First-principles data

## Ba3O9Sn2Zr (P4/mmm, No. 123), +2.4% biaxial strain in (001), no Poisson relaxation
DFT (PBEsol) results
harmonic average of the effective mass of holes over crystal directions: 1.380 m_e

## AlInO3 (R32, No. 155), +1.6% (11-20) biaxial strain
DFT (PBEsol) results
CBM effective mass: 0.25 m_e

## GeO8Si3 (Pmmm, No. 47), shear strain of +0.75% between the [001] and [100] directions
SevenNet-l3i5 (machine-learned potential) results
remark: without LO-TO splitting
ω_max(Γ): 901 cm^-1

## O4TiV (Pc, No. 7)
WC results
spin polarisation near the Fermi level: 89.37 %
largest atomic spin magnetic moment: 0.899 Bohr magnetons

## KAlRu2O6 (Imm2), -1% biaxial strain in the (001) plane
WC results
calculated band gap: 0.00 eV

## HfPtSSe3, free-standing 2D crystal
GLLB-SC results
harmonic average of the effective mass of holes over crystal directions: 0.349 m_e

## ScAlN2 (R-3m), +2% biaxial strain in the (11-20) plane, other dimensions held
DFT (PBE) results
mean NN distance: 2.147 Å
d_min(N–first shell): 2.117 Å
d_max from N to its first coordination shell: 2.247 Å

## PbSi5N8 (R-3m)
PET-OMat-S (machine-learned potential) results
average volume per atom: 9.6 Å^3/atom